Calculated properties

According to r2SCAN, interstitial Os in Os2Al3 (space group I4/mmm) (remark: another form has nearly the same energy) has a relaxation volume in a 245-site supercell of 27.9 Å³, a separation between the defect atom and its nearest Al neighbour of 2.24 Å and a Q_Bader(Os), defect atom of -2.54 e.

At the r2SCAN level, interstitial H in ZrC (space group Fm-3m) (most stable site, H next to 1 C) (remark: rough, from a coarse k-mesh) shows a relaxation volume ΔV_rel of 2.7 Å³.

According to HSE06, the Va_{O}–Li_{Ga} center in beta-Ga2O3 (lowest-energy configuration for each charge state) (remark: not checked against measurements) has a charge-state +2 relaxation volume, Fermi level pinned to the valence band edge of 5.4 Å³ and a trace of the relaxation volume tensor for q = +2, E_F at the CBM of 20.2 Å³.

According to RPBE, the point defect Fe_{Co} in B20 CoSi (remark: not checked against measurements) has a relaxation volume ΔV_rel of 0.6 Å³, a site-projected magnetic moment at the solute, μ_solute of 0.5 μB, a defect-induced magnetic moment change ΔM of 1.1 μB, a formation energy sensitivity to equibiaxial tensile strain in the (001) plane, ∂E_form/∂ε of -10 meV/% and a ∂E_form/∂ε for [100] uniaxial loading with free lateral relaxation, tensile strain positive of -4 meV/%.

According to PBEsol, interstitial Ar in β-Si3N4 (space group P63/m) (in the lowest form on its migration path) (remark: not checked against measurements) has a V_rel (q = 0) of 4.8 Å³.

At the r2SCAN level, off-center H on Rh's site in cubic Rh (space group Fm-3m) shows a relaxation volume in a 216-site supercell of -3.4 Å³, a separation between the defect atom and its nearest Rh neighbour of 1.81 Å, an off-centre displacement of the H defect atom from its site of 1.25 Å and a Q_Bader(H), defect atom of -0.11 e.

According to r2SCAN, the B_{Mg}–B_{Mg} center in cubic MgO (space group Fm-3m) (lowest-energy configuration for each charge state) (remark: not checked against measurements) has a charge-state -1 relaxation volume, Fermi level pinned to the valence band edge of 10.5 Å³ and a trace of the relaxation volume tensor for q = -1, E_F at the CBM of 0.7 Å³.

According to r2SCAN, the point defect Va_{O} in alpha-Al2O3 (space group R-3c) (lowest-energy configuration for each charge state) (remark: not checked against measurements) has a charge-state +2 relaxation volume, Fermi level pinned to the valence band edge of 4.0 Å³, a trace of the relaxation volume tensor for q = +2, E_F at the CBM of 19.9 Å³, a slope of defect formation energy vs. (001) biaxial tensile strain, charge state +2, Fermi level at VBM of 58 meV/%, a minimum ∂E_form/∂ε over orientations, uniaxial tension along [100] with lateral relaxation, charge state +2, Fermi level at E_v of 10 meV/% and a max. dE_f/dε over orientations (uniaxial stress ∥ [100], tensile ε > 0, q = +2, E_F = E_VBM) of 26 meV/%.

At the HSE06 level, the F_{i}–F_{O} center in m-ZrO2 (lowest-energy configuration for each charge state) (remark: not checked against measurements) shows a charge-state -1 relaxation volume, Fermi level pinned to the valence band edge of 1.9 Å³ and a trace of the relaxation volume tensor for q = -1, E_F at the CBM of 2.5 Å³.

According to r2SCAN, the point defect Ta_{Al} in cubic NiAl (space group Pm-3m) has a relaxation volume in a 216-site supercell of 7.1 Å³, a separation between the defect atom and its nearest Ni neighbour of 2.50 Å and a Q_Bader(Ta), defect atom of 1.14 e.

According to HSE06, the point defect K_{i} in cubic diamond (C) (lowest-energy state along the hop path) (remark: a doubtful electronic state; the same calculation in r2SCAN missed its lab check) has a charge-state +1 relaxation volume, Fermi level pinned to the valence band edge of 17.7 Å³ and a trace of the relaxation volume tensor for q = +1, E_F at the CBM of 18.6 Å³.

According to PBEsol, interstitial Au in 4H-SiC (space group P63mc) (in the lowest form on its migration path) (remark: a rival form or path lies close; not checked against measurements) has a charge-state -1 relaxation volume, Fermi level pinned to the valence band edge of 20.6 Å³ and a trace of the relaxation volume tensor for q = -1, E_F at the CBM of 20.4 Å³.